With DFT-r2SCAN, we obtain for the (10-13) surface of Nb2W3Mo4 (P-3m1, trigonal) a surface energy of 3.10 J/m2.
With r²SCAN+rVV10, we obtain for La2ZnRhSe6 (P21/c, monoclinic) a volume of 22.7 Å³/atom.
Calculations on ScPtGe2As5 (C2/m) with r²SCAN+rVV10 yield a volume of 21.3 Å³/atom.
Calculations on CoIrO3 (C2/m, monoclinic) with r²SCAN+U yield a formation energy of -1.00 eV/atom.
Calculations on ordered LuFe2Ge0.5Si0.5C (Cm, monoclinic) with DFT-r2SCAN yield a volume of 13.5 Å³/atom.
Calculations on CaCrO2 (P4/mmm, tetragonal) with r²SCAN+U yield a bulk modulus of 130 GPa.
With r²SCAN+U, we obtain for MgVSiO4 (Imma, orthorhombic) a largest atomic moment of 2.13 μB, a magnetisation of 0.00 T and a lead of parallel spins over the best other order of -234 meV per magnetic atom.
Calculations on InNbF8 (P21, monoclinic) with r²SCAN+rVV10 yield a density of 3.67 g/cm³, an energy above competing phases of 25 meV/atom and a cohesive energy of 4.78 eV/atom.